Crystal; Case; Functional; Remark; Result
amorphous Si3N4 with 4.3×10¹⁴ cm⁻² NH2 and 4.3×10¹⁴ cm⁻² NH; "reaction Mo(CO)6 → Mo(CO)5* + CO at a full inhibitor layer of hexafluoroacetylacetone (enol) (bound by Hhfac + NH2* → C5HO2F6* + NH3; 1.7 per nm²), 1.16 nm² cell, gas at 10 Pa"; transition-state theory on optB88-vdW//r2SCAN+rVV10; "not checked against measurements; its edge-sharing tetrahedra may be unusually reactive; one patch of a glass that a learned potential made; the slab has a lower form; with estimated vibrations"; "log10 of net reaction events per site per second at 150 °C, disregarding competing reactions -17.8; log10 of net reaction events per site per second at 250 °C, disregarding competing reactions -14.4; log10 of net reaction events per site per second at 350 °C, disregarding competing reactions -12.1"
gas-phase reaction Sn(iPr)Cl3 → SnHCl3 + propene; -; PBE0-D3(BJ); -; "size of the imaginary frequency along the reaction coordinate at the transition state 948 cm^-1; d_TS(C-H), breaking bond 1.776 Å; d_TS(Sn-C), breaking bond 2.281 Å; length of the incipient Sn-H bond at the first-order saddle point 1.851 Å"